Simulation summary

[GGA-PBEsol] SiO2(101) (α-cristobalite, 4.9 single silanols/nm²), band of the bend of OH bonded to Si (the higher in wavenumber of 2 such; one mode per cell) at the reacting site after the step O-H* + SiMe3(OEt) → O-SiMe2(OEt)* + CH4, simulation cell of 1.6 nm² (remark: such values missed their lab check in r2SCAN+rVV10; the product may have lower forms): harmonic wavenumber = 1067 cm-1